La2FeSbO7 (Imma), for T = 300 K | r2SCAN+U | frequency at 50% cumulative lattice thermal conductivity for 100 nm grains: 72 1/cm | frequency at 90% cumulative lattice thermal conductivity for 100 nm grains: 275 1/cm
Al2WO6 (P4_2/mnm), for T = 600 K | r2SCAN | frequency at 50% cumulative lattice thermal conductivity for 100 nm grains: 112 1/cm | frequency at 90% cumulative lattice thermal conductivity for 100 nm grains: 367 1/cm
La2NSeF (C2/m), for T = 600 K | r2SCAN | frequency at 50% cumulative lattice thermal conductivity for 100 nm grains: 56 1/cm | frequency at 90% cumulative lattice thermal conductivity for 100 nm grains: 272 1/cm
Bi3FeO7 (P2_1), for T = 600 K | r2SCAN+U | frequency at 50% cumulative lattice thermal conductivity for 100 nm grains: 39 1/cm | frequency at 90% cumulative lattice thermal conductivity for 100 nm grains: 203 1/cm
CaCrO(AsO4) (C2/c), for T = 300 K | r2SCAN+U | frequency at 50% cumulative lattice thermal conductivity for 100 nm grains: 93 1/cm | frequency at 90% cumulative lattice thermal conductivity for 100 nm grains: 350 1/cm
BaUO4 (barium monouranate) (Pbcm), for T = 600 K | r2SCAN | frequency at 50% cumulative lattice thermal conductivity for 100 nm grains: 75 1/cm | frequency at 90% cumulative lattice thermal conductivity for 100 nm grains: 503 1/cm
CuCd2(PO4)2 (P-1), for T = 600 K | r2SCAN | frequency at 50% cumulative lattice thermal conductivity for 100 nm grains: 58 1/cm | frequency at 90% cumulative lattice thermal conductivity for 100 nm grains: 225 1/cm
CsMnGa2(PO4)3·2H2O (C2/c), for T = 300 K | r2SCAN+U | frequency at 50% cumulative lattice thermal conductivity for 100 nm grains: 59 1/cm | frequency at 90% cumulative lattice thermal conductivity for 100 nm grains: 226 1/cm
Al2TeS4 (I4/m), at 300 K | r2SCAN | frequency at 50% cumulative lattice thermal conductivity for 100 nm grains: 70 1/cm | frequency at 90% cumulative lattice thermal conductivity for 100 nm grains: 231 1/cm
AgZnAlF6 (P-31c), for T = 300 K | r2SCAN | frequency at 50% cumulative lattice thermal conductivity for 100 nm grains: 53 1/cm | frequency at 90% cumulative lattice thermal conductivity for 100 nm grains: 220 1/cm
Sr6FeIr2O12 (C2/m), for T = 300 K | r2SCAN+U | frequency at 50% cumulative lattice thermal conductivity for 100 nm grains: 66 1/cm | frequency at 90% cumulative lattice thermal conductivity for 100 nm grains: 210 1/cm
Ba3MgUS6 (R-3c), for T = 300 K | r2SCAN+rVV10 | frequency at 50% cumulative lattice thermal conductivity for 100 nm grains: 47 1/cm | frequency at 90% cumulative lattice thermal conductivity for 100 nm grains: 143 1/cm
DyAl3(BO3)4 (dysprosium aluminoborate) (R32), for T = 300 K | r2SCAN | frequency at 50% cumulative lattice thermal conductivity for 100 nm grains: 138 1/cm | frequency at 90% cumulative lattice thermal conductivity for 100 nm grains: 325 1/cm
Ba2Mg3H10 (C2/m), for T = 300 K | r2SCAN | frequency at 50% cumulative lattice thermal conductivity for 100 nm grains: 56 1/cm | frequency at 90% cumulative lattice thermal conductivity for 100 nm grains: 271 1/cm
spinel Tm2CdS4, for T = 600 K | r2SCAN | frequency at 50% cumulative lattice thermal conductivity for 100 nm grains: 41 1/cm | frequency at 90% cumulative lattice thermal conductivity for 100 nm grains: 109 1/cm
Ir2S3 (diiridium trisulfide) (R-3c), for T = 600 K | r2SCAN | frequency at 50% cumulative lattice thermal conductivity for 100 nm grains: 93 1/cm | frequency at 90% cumulative lattice thermal conductivity for 100 nm grains: 154 1/cm
SrCa2WN4 (Pbca), for T = 600 K | r2SCAN | frequency at 50% cumulative lattice thermal conductivity for 100 nm grains: 46 1/cm | frequency at 90% cumulative lattice thermal conductivity for 100 nm grains: 125 1/cm
Mg4VO5 (I4/m), for T = 300 K | r2SCAN+U | frequency at 50% cumulative lattice thermal conductivity for 100 nm grains: 200 1/cm | frequency at 90% cumulative lattice thermal conductivity for 100 nm grains: 357 1/cm
half-Heusler HoNiSb, for T = 600 K | r2SCAN | frequency at 50% cumulative lattice thermal conductivity for 100 nm grains: 79 1/cm | frequency at 90% cumulative lattice thermal conductivity for 100 nm grains: 146 1/cm
KCuPO4 (potassium copper phosphate) (Cmce), for T = 600 K | r2SCAN | frequency at 50% cumulative lattice thermal conductivity for 100 nm grains: 57 1/cm | frequency at 90% cumulative lattice thermal conductivity for 100 nm grains: 306 1/cm
Mg5ZnO6 (C2/m), at 600 K | r2SCAN | frequency at 50% cumulative lattice thermal conductivity for 100 nm grains: 195 1/cm | frequency at 90% cumulative lattice thermal conductivity for 100 nm grains: 455 1/cm
Mg2Ge3O8 (C2/m), for T = 600 K | r2SCAN | frequency at 50% cumulative lattice thermal conductivity for 100 nm grains: 100 1/cm | frequency at 90% cumulative lattice thermal conductivity for 100 nm grains: 304 1/cm
CdSnGeAsP (P1), for T = 300 K | r2SCAN | frequency at 50% cumulative lattice thermal conductivity for 100 nm grains: 54 1/cm | frequency at 90% cumulative lattice thermal conductivity for 100 nm grains: 106 1/cm
SrMg3Si2 (C2/m), for T = 300 K | r2SCAN | frequency at 50% cumulative lattice thermal conductivity for 100 nm grains: 58 1/cm | frequency at 90% cumulative lattice thermal conductivity for 100 nm grains: 174 1/cm
Ba2GaAsO (P2_1/m), for T = 300 K | r2SCAN+rVV10 | frequency at 50% cumulative lattice thermal conductivity for 100 nm grains: 49 1/cm | frequency at 90% cumulative lattice thermal conductivity for 100 nm grains: 124 1/cm
Cs3V2Br9 (P6_3/mmc), for T = 300 K | r2SCAN+U+rVV10 | frequency at 50% cumulative lattice thermal conductivity for 100 nm grains: 26 1/cm | frequency at 90% cumulative lattice thermal conductivity for 100 nm grains: 64 1/cm
RbTmS2 (R-3m), for T = 300 K | r2SCAN+rVV10 | frequency at 50% cumulative lattice thermal conductivity for 100 nm grains: 66 1/cm | frequency at 90% cumulative lattice thermal conductivity for 100 nm grains: 120 1/cm
TaRuAs (F-43m), for T = 600 K | r2SCAN | frequency at 50% cumulative lattice thermal conductivity for 100 nm grains: 100 1/cm | frequency at 90% cumulative lattice thermal conductivity for 100 nm grains: 183 1/cm
Ba2Ca2Sb2O (I4/mmm), for T = 300 K | r2SCAN+rVV10 | frequency at 50% cumulative lattice thermal conductivity for 100 nm grains: 60 1/cm | frequency at 90% cumulative lattice thermal conductivity for 100 nm grains: 185 1/cm
defect chalcopyrite cadmium aluminum sulfide (I-4), for T = 300 K | r2SCAN | frequency at 50% cumulative lattice thermal conductivity for 100 nm grains: 54 1/cm | frequency at 90% cumulative lattice thermal conductivity for 100 nm grains: 155 1/cm
MgNi2F6 (P-31m), for T = 300 K | r2SCAN+U | frequency at 50% cumulative lattice thermal conductivity for 100 nm grains: 120 1/cm | frequency at 90% cumulative lattice thermal conductivity for 100 nm grains: 296 1/cm
KNa2BN2 (I4/mmm), for T = 300 K | r2SCAN | frequency at 50% cumulative lattice thermal conductivity for 100 nm grains: 116 1/cm | frequency at 90% cumulative lattice thermal conductivity for 100 nm grains: 235 1/cm